When Ti3Ni3In2Ga (Amm2) is calculated with DFT-LDA (remark: doubtful: it includes the strain energy of another functional's geometry), the formation energy referenced to the P-62m phases of TiNiGa and TiNiIn is -1.078 meV atom⁻¹.